DFT results

GGA-PBEsol run on Na4Cd4P2BiSb (Pm, no. 6) finished: average distance d_avg from Sb to the 8 nearest atoms = 2.952 angstrom, average distance d_avg from Bi to the 8 nearest atoms = 2.983 angstrom
GGA-PBEsol run on iron aluminum silicide Fe5Al4Si (P4/mmm, no. 123), (110) face, 4.0 Å film finished: spin polarisation in the vicinity of the Fermi level = -50.87 %, highest spin magnetic moment among all atomic sites = 2.054 Bohr magnetons